[PBEsol on r2SCAN geometries] Ti3SiC2 in P6_3/mmc, Bi_C (remark: not checked against measurements): solution energy of Bi relative to bulk Bi and diamond = 8.28 eV
[PBEsol on r2SCAN geometries] TaTiN2 in I4_1/amd, Be_Ta, ordered phase of the alloy (remark: not checked against measurements): Be impurity formation energy, referenced to bulk Be and bulk Ta = 1.05 eV
[r2SCAN] V2AlC in P63/mmc, Au on Al's site (remark: not checked against measurements): Au impurity formation energy, referenced to bulk Au and bulk Al = 0.53 eV
[r2SCAN] Al3Nb in I4/mmm, Re_Al, lowest-energy inequivalent site, rich limits bounded by the elemental phases or spontaneous vacancy formation, competing compounds not considered (remark: not checked against measurements): solution energy of Re under Nb-rich conditions, relative to bulk Re = 1.53 eV, solution energy of Re under Al-rich conditions, relative to bulk Re = 2.17 eV
[r2SCAN] Al3Ni2 in P-3m1, Hf_Ni (remark: not checked against measurements; may not be converged with the cell's size): Hf impurity formation energy, referenced to bulk Hf and bulk Ni = 4.09 eV
[r2SCAN] Nb4N3 in I4/mmm, Si on N's site, the lowest of the inequivalent sites (remark: not checked against measurements): solution energy of Si relative to bulk Si and N2 = 5.44 eV
[HSE06 on r2SCAN geometries] an extra Y atom in amorphous SiBCN with 8% H, charge +1, Fermi level at mid-gap, mean over cells' lowest sites (remark: not checked against measurements; the glass is a bond-switching model; the guest binds to a flaw of the glass in some cells; the glass settled further in some cells): insertion energy relative to an isolated Y atom = -7.64 eV
[PBEsol on r2SCAN geometries] Ta4N3 in I4/mmm, Pt_Ta, rocksalt superstructure with ordered vacancies, minimum over the inequivalent sites (remark: not checked against measurements): Pt impurity formation energy, referenced to bulk Pt and bulk Ta = 2.63 eV